Computed values

CoPt$_{7}$ (Fm$\bar{3}$m), -2% (001) biaxial strain by hybrid DFT (HSE06) (remark: doubtful) -> volume 14.7 Å³ per atom